Computed values

* amorphous indium-gallium oxide (1:5 In:Ga), Ga atom (with a share of the trapped electrons; neighbours O at 1.88, 1.88 and 1.93 Å; nearest metal Ga at 2.47 Å; 1.5 Å from the defect) at an O vacancy with one H 2.8 Å away (charge -1; as H on metal; the missing O was bonded to 3 Ga; the metals nearest to the vacant site are Ga at 1.5 Å, Ga at 1.7 Å, Ga at 2.2 Å, Ga at 3.2 Å and Ga at 3.3 Å): HSE06 on r²SCAN geometries (remark: such values missed their lab check; a learned potential made the glass; metals trap two of the electrons, and in HSE06 such forms are almost never as stable as charge +1) NQCC C_Q for Ga-71 -18.2 MHz, η (EFG) 0.78
* amorphous gallium-zinc oxide (2:1 Ga:Zn), Ga atom (bonded to 4 O; 2.12 Å from the defect) at an O vacancy (charge +2; the missing O was bonded to 2 Ga and 1 Zn; nearest metals Ga at 1.9 Å, Ga at 2.1 Å, Zn at 2.5 Å, Ga at 3.4 Å and Ga at 3.5 Å): HSE06 on r²SCAN geometries (remark: such values missed their lab check; a learned potential made the glass) NQCC C_Q for Ga-71 -25.2 MHz